[LDA] rock-salt YS: electronic DOS in a window of about ±0.2 eV centered on the Fermi energy = 0.456 states/eV per atom, mean Fermi velocity ⟨v_F⟩ = 8.716 10⁵ m/s